Calculated properties

TiV6Mo5, (010) film, about 13 Å thick ({110} on the underlying cubic axes), with Ta for the outermost V | HSE | density of states within about 0.2 eV of the Fermi level 0.825 states/eV per atom
CaScBi2 in R-3m, (11-20) surface, 12.7 Å film | HSE | density of states within about 0.2 eV of the Fermi level 0.351 states/eV per atom
(112̄0)-oriented trigonal SnAuAs surface in P3m1, 5.9 Å film | optB88-vdW | density of states within about 0.2 eV of the Fermi level 0.289 states/eV per atom
ScZrRu2 in Fm-3m, (110) surface, 9.0 Å film | GGA-PBEsol | density of states within about 0.2 eV of the Fermi level 0.909 states/eV per atom